Relaxed structures from a DFT study of these cases:
- tricarbonyl(trimethylenemethane)ruthenium adsorbed on a full inhibitor layer of butanethiol (bound by BuSH → C4H9S* + ½ H2; 5.0 per nm²) on Mo(110), with half a layer of O in threefold hollows (2×1)
- the reaction Ru(tmm)(CO)3 → Ru(tmm)(CO)2* + CO* (Ru(tmm)(CO)3 = tricarbonyl(trimethylenemethane)ruthenium) at a full inhibitor layer of butanethiol (bound by BuSH → C4H9S* + ½ H2; 5.0 per nm²) on Mo(110), with half a layer of O in threefold hollows (2×1)
- the reaction [C4H9S]* + Ru(tmm)(CO)3 → [C4H9S]Ru(tmm)(CO)2* + CO (Ru(tmm)(CO)3 = tricarbonyl(trimethylenemethane)ruthenium) at a full inhibitor layer of butanethiol (bound by BuSH → C4H9S* + ½ H2; 5.0 per nm²) on Mo(110), with half a layer of O in threefold hollows (2×1)
- the reaction Ru(tmm)(CO)3 → RuC6H6O2* + CO* (Ru(tmm)(CO)3 = tricarbonyl(trimethylenemethane)ruthenium) at a full inhibitor layer of butanethiol (bound by BuSH → C4H9S* + ½ H2; 5.0 per nm²) on Mo(110), with half a layer of O in threefold hollows (2×1)
- tricarbonyl(trimethylenemethane)ruthenium adsorbed on a full inhibitor layer of butanethiol (bound by BuSH → C4H9S* + ½ H2; 5.0 per nm²), less one molecule per cell, on Mo(110), with half a layer of O in threefold hollows (2×1)
- the reaction Ru(tmm)(CO)3 → RuC6H6O2* + CO* (Ru(tmm)(CO)3 = tricarbonyl(trimethylenemethane)ruthenium) at a full inhibitor layer of butanethiol (bound by BuSH → C4H9S* + ½ H2; 5.0 per nm²), less one molecule per cell, on Mo(110), with half a layer of O in threefold hollows (2×1)
- the reaction [C4H9S]* + Ru(tmm)(CO)3 → [C4H9S]Ru(tmm)(CO)2* + CO (Ru(tmm)(CO)3 = tricarbonyl(trimethylenemethane)ruthenium) at a full inhibitor layer of butanethiol (bound by BuSH → C4H9S* + ½ H2; 5.0 per nm²), less one molecule per cell, on Mo(110), with half a layer of O in threefold hollows (2×1)

They can include metastable forms and reference structures, such as a clean host or a free molecule. Learned potentials proposed many of the starting structures, and made any amorphous part.

A slab (C39H78Mo104O16RuS8), relaxed in r2SCAN+rVV10 with the first 52 atoms held:
246
Lattice="13.7045 0 0 -5.4097 13.2607 0 0 0 30" pbc="T T F"
Mo 2.164 0.51 6
Mo 9.016 0.51 6
Mo -0.361 1.53 6
Mo 6.492 1.53 6
Mo 3.967 2.55 6
Mo 10.819 2.55 6
Mo 1.443 3.57 6
Mo 8.295 3.57 6
Mo -1.082 4.59 6
Mo 5.77 4.59 6
Mo 3.246 5.61 6
Mo 10.098 5.61 6
Mo 0.721 6.63 6
Mo 7.573 6.63 6
Mo -1.803 7.65 6
Mo 5.049 7.65 6
Mo 2.525 8.671 6
Mo 9.377 8.671 6
Mo 0 9.691 6
Mo 6.852 9.691 6
Mo -2.525 10.711 6
Mo 4.328 10.711 6
Mo 1.803 11.731 6
Mo 8.655 11.731 6
Mo -0.721 12.751 6
Mo 6.131 12.751 6
Mo 0 0 8.223
Mo 6.852 0 8.223
Mo 4.328 1.02 8.223
Mo 11.18 1.02 8.223
Mo 1.803 2.04 8.223
Mo 8.655 2.04 8.223
Mo -0.721 3.06 8.223
Mo 6.131 3.06 8.223
Mo 3.606 4.08 8.223
Mo 10.459 4.08 8.223
Mo 1.082 5.1 8.223
Mo 7.934 5.1 8.223
Mo -1.443 6.12 8.223
Mo 5.41 6.12 8.223
Mo 2.885 7.14 8.223
Mo 9.737 7.14 8.223
Mo 0.361 8.161 8.223
Mo 7.213 8.161 8.223
Mo -2.164 9.181 8.223
Mo 4.688 9.181 8.223
Mo 2.164 10.201 8.223
Mo 9.016 10.201 8.223
Mo -0.361 11.221 8.223
Mo 6.492 11.221 8.223
Mo -2.885 12.241 8.223
Mo 3.967 12.241 8.223
Mo 2.2 0.496 10.433
Mo -0.353 1.526 10.422
Mo 1.464 3.547 10.427
Mo 8.325 3.564 10.427
Mo 5.775 4.573 10.413
Mo 3.275 5.626 10.417
Mo 0.722 6.626 10.426
Mo 5.077 7.659 10.408
Mo 6.878 9.698 10.434
Mo 4.345 10.717 10.424
Mo 1.819 11.729 10.399
Mo 8.694 11.723 10.443
Mo 9.031 0.51 10.476
Mo 6.501 1.52 10.476
Mo 3.99 2.552 10.465
Mo 10.827 2.555 10.462
Mo -1.063 4.59 10.487
Mo 10.139 5.626 10.492
Mo 7.587 6.617 10.466
Mo -1.8 7.637 10.454
Mo 2.562 8.68 10.486
Mo 9.387 8.671 10.463
Mo 0.01 9.691 10.461
Mo -2.53 10.7 10.489
Mo -0.728 12.749 10.452
Mo 6.163 12.756 10.495
Mo 1.797 2.09 12.593
Mo 3.673 4.132 12.648
Mo 1.275 5.143 12.64
Mo 7.918 5.107 12.619
Mo 2.911 7.176 12.642
Mo 0.383 8.229 12.626
Mo -0.188 11.243 12.573
Mo 3.94 12.297 12.646
Mo 0.185 0.022 12.652
Mo 6.811 0.009 12.65
Mo 11.287 1.06 12.693
Mo 8.729 2.052 12.713
Mo -0.717 3.145 12.691
Mo 6.281 3.085 12.652
Mo 5.412 6.128 12.665
Mo 9.849 7.132 12.692
Mo 7.27 8.196 12.707
Mo -2.17 9.205 12.705
Mo 4.882 9.208 12.666
Mo 2.291 10.263 12.687
Mo 6.492 11.269 12.655
Mo 4.292 0.99 12.81
Mo 10.441 4.068 12.769
Mo -1.285 6.175 12.839
Mo 8.984 10.212 12.757
Mo -2.81 12.301 12.797
O 8.382 0.362 13.841
O 5.992 1.448 13.834
O 3.319 2.52 13.784
O 0.952 3.495 13.79
O 9.417 5.492 13.844
O 7.031 6.518 13.802
O 4.501 7.547 13.836
O 1.973 8.608 13.763
O -0.508 9.679 13.78
O 5.538 12.654 13.794
O -1.633 4.483 13.908
O -3.05 10.629 13.859
O 8.059 11.674 13.856
S 12.904 1.31 14.474
S 5.165 4.546 14.488
S 0.55 6.33 14.607
S -2.419 7.437 14.609
S 3.94 10.418 14.605
S 9.906 2.654 14.745
S 8.438 8.8 14.72
H 1.07 11.402 14.987
S -1.892 13.193 15.026
H 1.572 1.324 15.131
H 7.644 2.656 15.6
H 8.407 4.264 15.675
H 4.439 6.385 15.786
H 6.258 8.786 15.768
C 2.311 1.044 15.874
C 8.55 3.201 15.88
H 0.573 4.331 15.93
H 3.869 8.392 15.858
H -0.632 9.815 15.89
H 11.389 0.202 15.969
H 10.835 5.534 15.988
H 9.499 6.694 16.014
H 2.324 9.235 15.952
C 7.205 9.269 16.016
C 3.402 9.363 16.027
H 7.076 10.353 15.954
C 1.255 11.759 15.997
C 12.419 0.542 16.076
H 2.371 3.158 16.133
C 0.188 5.335 16.113
C 4.699 5.364 16.072
C 10.581 6.591 16.1
H 2.137 12.379 16.1
H -0.894 5.262 16.212
H 7.661 12.933 16.159
H 3.925 2.415 16.339
H 3.816 4.845 16.442
C -3.543 10.626 16.52
H 1.817 0.381 16.586
C 2.868 2.287 16.575
H 6.756 5.7 16.582
O -4.32 11.447 16.593
C -0.394 10.203 16.872
Ru -0.563 12.47 17.026
H -0.115 2.042 17.077
H 11.863 2.321 17.14
C 5.85 5.303 17.055
C 0.806 10.939 17.083
H 8.202 0.912 17.166
H 9.939 1.042 17.214
C 12.626 1.537 17.202
H 1.931 6.005 17.187
C 8.908 2.926 17.33
H 6.052 4.259 17.309
C 0.84 6.033 17.296
H 0.576 7.098 17.285
C 3.823 9.992 17.341
C 5.459 0.928 17.42
C -2.589 7.219 17.369
H -1.498 7.155 17.397
H -2.824 8.287 17.37
C 7.761 8.818 17.364
H 8.844 8.962 17.367
H 4.911 10.065 17.389
H 3.445 11.015 17.404
H 7.614 7.739 17.473
H 9.835 3.448 17.597
C 9.023 1.441 17.656
H -0.842 9.704 17.724
O 5.955 1.896 17.817
H 8.117 3.368 17.947
C 2.641 2.276 18.086
H 5.569 7.166 18.084
H 1.565 2.223 18.281
C 5.537 6.098 18.321
H 7.093 10.621 18.333
C -1.938 12.342 18.306
H 2.875 4.41 18.383
H 2.208 9.05 18.395
C 0.894 11.581 18.367
H 3.06 1.367 18.513
H 3.714 8.171 18.491
C 3.287 9.179 18.52
H 13.406 0.141 18.641
C 12.58 0.858 18.569
C 0.429 5.423 18.631
H 10.752 5.487 18.605
H 4.513 5.889 18.643
H 9.432 6.634 18.559
C 10.523 6.56 18.61
C 7.182 9.553 18.569
H 1.735 12.233 18.57
H 11.657 0.274 18.654
H 4.326 3.468 18.724
H 0.71 4.367 18.656
H -0.663 5.441 18.712
C 3.238 3.473 18.804
H 6.169 9.196 18.769
C 8.996 1.167 19.153
H 7.534 5.947 19.159
H 0.473 11.077 19.23
O -2.651 12.132 19.192
H 9.166 0.11 19.373
C 6.496 5.778 19.458
H 8.029 1.449 19.577
H 11.884 2.624 19.622
H 9.767 1.737 19.676
C 12.662 1.86 19.714
H -0.08 2.376 19.72
H 6.409 4.728 19.75
H 9.024 9.829 19.67
H 2.141 6.134 19.761
C 1.049 6.163 19.808
H 0.753 7.216 19.804
C 8.039 9.38 19.815
H 2.98 3.47 19.866
C -2.68 7.196 19.899
H -2.888 8.268 19.909
C 3.567 9.825 19.871
H 3.094 10.806 19.937
H -1.602 7.069 20.007
H 4.638 9.965 20.037
H 8.183 8.323 20.051
H 6.296 6.392 20.338
H 12.541 1.373 20.683
H 3.181 9.214 20.689
H 7.581 9.857 20.683
H 0.744 5.731 20.763
H 10.547 6.754 20.776

A slab (C38H78Mo104O15RuS8), relaxed in r2SCAN+rVV10 with the first 52 atoms held:
244
Lattice="13.7045 0 0 -5.4097 13.2607 0 0 0 30" pbc="T T F"
Mo 2.164 0.51 6
Mo 9.016 0.51 6
Mo -0.361 1.53 6
Mo 6.492 1.53 6
Mo 3.967 2.55 6
Mo 10.819 2.55 6
Mo 1.443 3.57 6
Mo 8.295 3.57 6
Mo -1.082 4.59 6
Mo 5.77 4.59 6
Mo 3.246 5.61 6
Mo 10.098 5.61 6
Mo 0.721 6.63 6
Mo 7.573 6.63 6
Mo -1.803 7.65 6
Mo 5.049 7.65 6
Mo 2.525 8.671 6
Mo 9.377 8.671 6
Mo 0 9.691 6
Mo 6.852 9.691 6
Mo -2.525 10.711 6
Mo 4.328 10.711 6
Mo 1.803 11.731 6
Mo 8.655 11.731 6
Mo -0.721 12.751 6
Mo 6.131 12.751 6
Mo 0 0 8.223
Mo 6.852 0 8.223
Mo 4.328 1.02 8.223
Mo 11.18 1.02 8.223
Mo 1.803 2.04 8.223
Mo 8.655 2.04 8.223
Mo -0.721 3.06 8.223
Mo 6.131 3.06 8.223
Mo 3.606 4.08 8.223
Mo 10.459 4.08 8.223
Mo 1.082 5.1 8.223
Mo 7.934 5.1 8.223
Mo -1.443 6.12 8.223
Mo 5.41 6.12 8.223
Mo 2.885 7.14 8.223
Mo 9.737 7.14 8.223
Mo 0.361 8.161 8.223
Mo 7.213 8.161 8.223
Mo -2.164 9.181 8.223
Mo 4.688 9.181 8.223
Mo 2.164 10.201 8.223
Mo 9.016 10.201 8.223
Mo -0.361 11.221 8.223
Mo 6.492 11.221 8.223
Mo -2.885 12.241 8.223
Mo 3.967 12.241 8.223
Mo 2.199 0.5 10.431
Mo -0.355 1.53 10.419
Mo 1.464 3.549 10.428
Mo 8.325 3.562 10.427
Mo 5.776 4.574 10.415
Mo 3.278 5.625 10.417
Mo 0.721 6.625 10.424
Mo -1.801 7.638 10.449
Mo 5.081 7.66 10.414
Mo 6.88 9.698 10.441
Mo 4.348 10.714 10.426
Mo 1.819 11.729 10.399
Mo 8.695 11.727 10.44
Mo 9.03 0.506 10.48
Mo 6.501 1.52 10.477
Mo 3.99 2.552 10.465
Mo 10.823 2.554 10.463
Mo -1.065 4.59 10.488
Mo 10.137 5.624 10.486
Mo 7.586 6.617 10.467
Mo 2.562 8.679 10.481
Mo 9.384 8.673 10.465
Mo 0.008 9.692 10.46
Mo -2.531 10.704 10.484
Mo -0.728 12.751 10.451
Mo 6.162 12.757 10.495
Mo 0.178 0.033 12.646
Mo 1.794 2.091 12.593
Mo 3.676 4.126 12.65
Mo 1.273 5.14 12.643
Mo 7.915 5.11 12.623
Mo 2.913 7.171 12.632
Mo 0.379 8.221 12.618
Mo -0.193 11.242 12.573
Mo 3.937 12.292 12.648
Mo 6.811 0.007 12.652
Mo 11.285 1.054 12.696
Mo 8.726 2.052 12.721
Mo -0.721 3.144 12.684
Mo 6.279 3.083 12.651
Mo 5.42 6.132 12.669
Mo 9.838 7.124 12.663
Mo 7.271 8.219 12.743
Mo -2.173 9.202 12.707
Mo 4.88 9.211 12.678
Mo 2.291 10.262 12.683
Mo 6.495 11.277 12.654
Mo 4.29 0.991 12.807
Mo 10.434 4.066 12.772
Mo -1.291 6.174 12.828
Mo 8.986 10.213 12.766
Mo -2.808 12.289 12.791
O 1.969 8.597 13.743
O 8.382 0.358 13.843
O 5.99 1.446 13.834
O 3.313 2.518 13.79
O 0.944 3.493 13.79
O 9.415 5.501 13.844
O 7.045 6.526 13.811
O 4.495 7.54 13.834
O -0.5 9.676 13.774
O 5.53 12.643 13.804
O -1.637 4.482 13.9
O -3.045 10.628 13.867
O 8.07 11.695 13.853
S 12.892 1.307 14.482
S 5.167 4.546 14.487
S 0.529 6.336 14.604
S -2.447 7.46 14.568
S 3.915 10.387 14.638
S 9.892 2.67 14.758
S 8.401 8.916 14.778
H 1.171 11.444 15.004
S -1.886 13.167 14.994
H 1.542 1.235 15.096
H 7.63 2.711 15.61
H 6.807 10.565 15.605
H 8.41 4.312 15.673
H 3.697 8.288 15.747
H 4.219 6.289 15.771
C 2.272 0.961 15.85
C 8.542 3.248 15.885
H 0.463 4.338 15.929
H 2.215 9.227 15.892
H -0.512 9.8 15.856
H 11.423 0.139 15.985
H 9.455 6.842 16.017
C 3.296 9.273 15.985
C 7.271 9.667 16.017
C 1.317 11.802 16.021
C 12.443 0.512 16.084
C 4.646 5.33 16.071
C 0.111 5.357 16.104
H 10.798 5.688 16.12
C 10.537 6.75 16.118
H 2.236 3.068 16.159
H -0.974 5.323 16.183
H 6.489 8.919 16.187
H 2.182 12.439 16.155
H 7.714 12.92 16.164
H 3.825 2.393 16.31
H 1.78 0.267 16.537
H 3.87 4.696 16.497
H 6.66 5.967 16.453
C 2.782 2.212 16.575
C -0.326 10.208 16.842
C 5.836 5.491 16.997
Ru -0.565 12.46 16.973
H -0.116 2.024 17.094
H 11.86 2.296 17.121
H -2.831 8.593 17.141
H 8.747 10.787 17.115
C 0.846 10.978 17.092
H 8.172 0.974 17.186
H 9.911 1.086 17.226
C 12.625 1.516 17.207
H 1.852 5.941 17.225
C 8.896 2.981 17.337
H 6.182 4.502 17.313
C 0.762 6.03 17.301
H 0.556 7.107 17.277
H -1.533 7.437 17.331
C -2.623 7.528 17.296
C 8.055 9.955 17.291
C 5.412 0.94 17.365
C 3.731 9.749 17.354
H 8.681 9.088 17.533
H 4.812 9.653 17.456
H 3.501 10.811 17.487
H 9.825 3.5 17.605
C 9.001 1.496 17.671
O 5.886 1.93 17.732
H -0.777 9.697 17.685
H 8.104 3.428 17.95
H 5.252 7.354 17.884
C 2.604 2.185 18.091
C -2.048 12.247 18.109
C 5.471 6.334 18.216
H 1.542 2.057 18.324
H 3.206 7.871 18.276
H 6.506 11.107 18.255
H 2.693 4.336 18.368
C 3.032 8.937 18.445
H 1.952 9.08 18.357
C 0.874 11.616 18.379
H 3.104 1.313 18.509
C 7.147 10.247 18.481
C 12.554 0.851 18.579
C 0.275 5.451 18.625
C 10.484 7.086 18.625
H 9.399 7.223 18.588
H 6.475 9.392 18.617
H 1.692 12.287 18.614
H 13.362 0.115 18.661
H 11.618 0.289 18.661
H 4.22 3.503 18.666
H 0.476 4.375 18.652
H -0.814 5.554 18.678
H 4.548 5.951 18.665
C 3.137 3.43 18.783
H 10.647 6.012 18.774
H 7.497 6.76 18.832
O -2.875 11.986 18.874
C 8.972 1.229 19.169
H 0.433 11.099 19.224
C 6.576 6.359 19.259
H 9.128 0.171 19.394
H 8.008 1.524 19.592
H 11.897 2.639 19.618
H 6.792 5.353 19.628
H -2.805 8.95 19.647
H 9.75 1.793 19.689
C 12.651 1.855 19.721
H -0.076 2.342 19.739
H 8.587 11.329 19.697
H 2.003 6.006 19.817
C 0.918 6.136 19.823
H 0.722 7.212 19.807
C -2.644 7.878 19.791
C 3.493 9.323 19.843
C 7.906 10.483 19.778
H 2.916 3.416 19.852
H -1.567 7.715 19.878
H 4.566 9.152 19.968
H 8.505 9.606 20.04
H 3.305 10.383 20.034
H 6.307 6.982 20.115
H 2.971 8.748 20.61
H 7.219 10.676 20.604
H 12.505 1.372 20.688
H 10.602 7.594 20.739
H 0.538 5.738 20.766
